Crystal	System	Method	Remark	Result
OH_ads → H_ads + O_ads on tetragonal-phase MoSi2(112), Si-terminated	-	rev-vdW-DF2	the surface itself rearranges	transition-state O–H bond length for the bond being broken 1.29 Å; absolute value of the transition-state imaginary frequency, frozen slab 1483 cm^-1; net atomic Bader charges summed over the adsorbate in the transition state -1.27 e; ZPE difference between transition state and initial state -0.16 eV
bond scission of adsorbed MoO(OH)Br2 that gives MoO2Br2* and H* on molybdenum (321)	-	rev-vdW-DF2	-	transition-state O–H bond length for the bond being broken 1.29 Å; absolute value of the transition-state imaginary frequency, frozen slab 1393 cm^-1; net atomic Bader charges summed over the adsorbate in the transition state -2.09 e; ZPE difference between transition state and initial state -0.18 eV
protonation of adsorbed acac by HCOOH* to form Hacac* and HCOO* on Ru(10-11)	Hacac: acetylacetone (enol), acac: acetylacetonate	rev-vdW-DF2	-	transition-state O–H bond length for the bond being broken 1.22 Å; transition-state O–H distance for the bond being formed 1.20 Å; absolute value of the transition-state imaginary frequency, frozen slab 566 cm^-1; net atomic Bader charges summed over the adsorbate in the transition state -1.21 e; ZPE difference between transition state and initial state -0.08 eV